Simulation summary

When the (311) surface of Fe3Ge (Pm-3m) (6.5 Å film) is calculated with PBEsol, the surface energy is 2.31 J/m2. We ran r2SCAN+rVV10 on a (100) slab of TiCo (Pnma) (film thickness 5.2 Å) and found that its surface energy is 2.74 J/m2.